Calculated properties

Calculations on Mg on Hf's site in a stack of amorphous HfO2 between TiN(001) electrodes with 5.2 more O per nm² (3.1 Å from the electrode's outer plane at interface 1, in the amorphous HfO2, at a site bonded to 1 N + 7 O, 8.6×10¹³ per cm²) with HSE06 hybrid DFT (remark: one site in one model) yield a Bader electron transfer from the defect to the electrode of -0.72 and an atoms-in-molecules (AIM) net charge on the magnesium atom of 1.76 e.
Calculations on Ti_Hf in TiN(111)/o-Hf₀.₅Zr₀.₅O₂/TiN(111) (O excess of 5.6 nm⁻²) (7-fold O-coordinated site in o-Hf₀.₅Zr₀.₅O₂, 3.0 Å from the outer electrode plane at interface 1, 6.3×10¹³ cm⁻²) with r2SCAN meta-GGA (remark: one site in one model) yield a Bader electron transfer from the defect to the electrode of -0.41, a shortest bond length of the Ti atom, to O of 1.98 Å and an atoms-in-molecules (AIM) net charge on the titanium atom of 1.80 e.
With HSE06 hybrid DFT, we obtain for an O vacancy in a stack of amorphous ZrO2 between TiN(001) electrodes with 5.2 more O per nm² (4.1 Å from the electrode's outer plane at interface 1, in the amorphous ZrO2, at a site bonded to 3 Zr, 8.6×10¹³ per cm²) (remark: one site in one model; only metastable here) a Bader electron transfer from the defect to the electrode of 0.70 and a shortest distance across the vacancy, Zr-Zr of 3.83 Å.